Q: What does DFT (r2SCAN) give for ordered Sn0.5Ge0.5Se0.25S0.5Te0.25 [Pm] (Pm order with 44% unlike pairs) (remark: doubtful: it includes the strain energy of another functional's geometry)?
A: The energy relative to the Pm ordering with 67% unlike pairs is 5.049 meV per atom.